| compound | symmetry | case | functional | remark | result | measured |
|---|---|---|---|---|---|---|
| HfTaNbC3 | I4mm | - | r2SCAN | - | electronic DOS in a window of about ±0.2 eV centered on the Fermi energy 0.302 states/eV per atom; Drude plasma energy ħω_p averaged over directions 6.518 eV; intraband plasma energy for polarisation parallel to the basal plane 6.370 eV; Drude ħω_p (c-axis component) 6.803 eV; ρ$_{0λ}$ averaged over transport directions 9.395 10⁻¹⁶ Ω m²; resistivity–mean free path product in the basal plane 9.835 10⁻¹⁶ Ω m² | - |
| tetragonal AgAlTe$_{2}$ | P-4m2, #115 | on the lattice of AgGaTe2 | MN15-L | - | calculated E$_{g}$ (direct) 1.261 eV | unstrained AgAlTe2 (chalcopyrite, I-42d): band gap 2.27 eV (direct) |
| RbCuSe | P63/mmc | on the lattice of KCuSe | HSE12 | - | calculated E$_{g}$ (direct) 1.947 eV | - |
| monoclinic CrGaNb$_{2}$O$_{8}$ | C2/m, #12 | - | r2SCAN | doubtful | conduction-band effective mass 1.22 mₑ | - |
| LiFeF6 | P312 | - | GAM | - | atomic volume 11.9 Å³/atom | - |
| trigonal Hf$_{3}$S$_{3}$Se$_{2}$Te | P3m1, #156 | - | vdW-DF3-opt2 | - | atomic volume 24.0 Å³/atom | - |
| NbNi2Cu | P4/mmm | on the lattice of NbIr2Cu | LDA | - | calculated E$_{gap}$ 0.00 eV | - |
| MnInNO | Pmc21 | on the lattice of MgInNO | r2SCAN | - | electronic DOS in a window of about ±0.2 eV centered on the Fermi energy 0.125 states/eV per atom; spin polarization near the Fermi level 72.85 %; highest spin moment of any atom 4.082 μB | - |
| GaAl2P3 | I-4m2 | +1.2% uniaxial strain along [001] | LDA | - | calculated E$_{gap}$ 1.42 eV | - |
| monoclinic Ag$_{2}$CdGeSe$_{2}$Te$_{2}$ | C2, #5 | - | M06-SX | - | calculated E$_{g}$ (direct) 0.865 eV | - |
| trigonal Zn$_{2}$Hg$_{2}$Se$_{3}$Te | P3m1, #156 | - | SevenNet-l3i5 (machine-learned potential) | - | atomic volume 28.7 Å³/atom | - |
| Mg2Zn4Se4STe | P1 | - | PET-MAD-S 1.6 (machine-learned potential) | - | bulk modulus 55 GPa | - |
| cubic Ba$_{3}$SrO$_{4}$ | Pm-3m, #221 | - | AM05 | - | calculated E$_{gap}$ 2.13 eV | - |
| Ca2Si3 | C2/m | - | r2SCAN | doubtful | electronic DOS in a window of about ±0.2 eV centered on the Fermi energy 0.345 states/eV per atom | - |
| monoclinic CrAs$_{2}$ | C2/m, #12 | +4.5% uniaxial strain along [001] | OFR2 | - | atomic volume 15.3 Å³/atom | - |
| rhombohedral Pb$_{3}$SnSe$_{3}$Te | R3m, #160 | -1% biaxial strain in the (0001) plane | r²SCAN+rVV10 | - | atomic volume 29.4 Å³/atom | - |